{"formula": "rhombohedral Rh₂NiAl₄ (101̄1)", "sg": "R3̄m", "case": "14.1 Å thick film", "xc": "HSEsol", "remark": "doubtful: it includes the strain energy of another functional's geometry", "E_surf [J m⁻²]": 2.20}
{"formula": "Li2SnF6", "sg": "P42/mnm", "case": "(001) surface, 4.6 Å film", "xc": "MS-PBEl", "remark": "doubtful: it includes the strain energy of another functional's geometry", "E_surf [J m⁻²]": 0.21}
{"formula": "orthorhombic BaSrMgAs₂ (010)", "sg": "Cmc2₁", "case": "17.3 Å thick film", "xc": "HSE06", "E_surf [J m⁻²]": 0.67}
{"formula": "tetragonal SrCd₂Ge₂ (100)", "sg": "I4/mmm", "case": "4.5 Å thick film", "xc": "PET-OMAD-S (machine-learned potential)", "E_surf [J m⁻²]": 0.68}
{"formula": "CaMgIn", "sg": "Pnma", "case": "(001) surface, 8.7 Å film", "xc": "HSE06", "remark": "doubtful: it includes the strain energy of another functional's geometry", "E_surf [J m⁻²]": 0.82}
{"formula": "rhombohedral Y₂PTe (112̄0)", "sg": "R3̄m", "case": "8.1 Å thick film", "xc": "r2SCAN+SOC", "remark": "doubtful: it includes the strain energy of another functional's geometry", "E_surf [J m⁻²]": 1.17}
{"formula": "tetragonal ZrPdAg (110)", "sg": "I4mm", "case": "12.3 Å thick film", "xc": "PBEsol", "E_surf [J m⁻²]": 1.56}
{"formula": "tetragonal V₈Ni (100)", "sg": "I4/mmm", "case": "4.3 Å thick film", "xc": "r²SCAN", "remark": "doubtful: the cells may be in different spin or electronic states, so their differences needn't come from the stated change", "E_surf [J m⁻²]": 3.08}
{"formula": "hexagonal Hf₄BiAsP₂ (112̄0)", "sg": "P6̄m2", "case": "9.3 Å thick film", "xc": "HSE06", "remark": "doubtful: it includes the strain energy of another functional's geometry", "E_surf [J m⁻²]": 1.66}
{"formula": "hexagonal MgMoN₂ (112̄0)", "sg": "P6₃/mmc", "case": "7.2 Å thick film", "xc": "MACE-MPA-0 (machine-learned potential)", "E_surf [J m⁻²]": 2.12}
{"formula": "tetragonal ordered MgIn₀.₇₅Ga₀.₂₅ (110)", "sg": "P4/mmm", "case": "11.3 Å thick film", "xc": "HSE12", "remark": "doubtful: it includes the strain energy of another functional's geometry", "E_surf [J m⁻²]": 0.67}
{"formula": "tetragonal Mg₃IrAu₂ (110)", "sg": "P4/mmm", "case": "4.4 Å thick film", "xc": "PET-OMat-S (machine-learned potential)", "E_surf [J m⁻²]": 1.03}
{"formula": "Hf2ZrTiN2", "sg": "Amm2", "case": "(010) surface, 15.0 Å film", "xc": "MS-PBEl", "remark": "doubtful: it includes the strain energy of another functional's geometry", "E_surf [J m⁻²]": 2.27}
{"formula": "In2Te", "sg": "C2/m", "case": "(100) surface, 12.9 Å film", "xc": "HSE06", "remark": "doubtful: it includes the strain energy of another functional's geometry", "E_surf [J m⁻²]": 0.26}
{"formula": "tetragonal ordered Ta₀.₈Nb₀.₂C (001)", "sg": "I4/m", "case": "8.9 Å thick film", "xc": "HSE12s", "remark": "doubtful: it includes the strain energy of another functional's geometry", "E_surf [J m⁻²]": 1.71}
{"formula": "rhombohedral Sc₂Hf₂Co₃ (101̄1)", "sg": "R3̄m", "case": "11.2 Å thick film", "xc": "PET-OMat-S (machine-learned potential)", "E_surf [J m⁻²]": 1.49}
{"formula": "monoclinic Hf₂CoAu (100)", "sg": "P2₁/m", "case": "10.0 Å thick film", "xc": "HSE06", "remark": "doubtful: it includes the strain energy of another functional's geometry", "E_surf [J m⁻²]": 1.78}
{"formula": "tetragonal Ag₂Cu₅ (100)", "sg": "I4/mmm", "case": "4.1 Å thick film", "xc": "HSE06", "remark": "doubtful: it includes the strain energy of another functional's geometry", "E_surf [J m⁻²]": 1.22}
{"formula": "Rh2In2Sn", "sg": "P4/mbm", "case": "(100) surface, 3.5 Å film", "xc": "vdW-DF-cx", "remark": "doubtful: it includes the strain energy of another functional's geometry", "E_surf [J m⁻²]": 1.49}
{"formula": "MgY3Ir2RhZn2", "sg": "Amm2", "case": "(010) surface, 18.5 Å film", "xc": "r2SCAN+SOC", "remark": "doubtful: it includes the strain energy of another functional's geometry", "E_surf [J m⁻²]": 1.53}
{"formula": "C54 TiGe2", "sg": "Fddd", "case": "(001) surface, 8.7 Å film", "xc": "r2SCAN+rVV10", "remark": "doubtful: it includes the strain energy of another functional's geometry", "E_surf [J m⁻²]": 1.85}
{"formula": "trigonal Hf₂Pd₃In (101̄0)", "sg": "P3̄m1", "case": "12.0 Å thick film", "xc": "PBEsol", "E_surf [J m⁻²]": 1.70}
{"formula": "tetragonal SrCuGe (110)", "sg": "I4₁md", "case": "12.1 Å thick film", "xc": "PBEsol", "E_surf [J m⁻²]": 0.91}
{"formula": "monoclinic CdPbAsP (010)", "sg": "Cc", "case": "12.9 Å thick film", "xc": "r²SCAN", "E_surf [J m⁻²]": 0.53}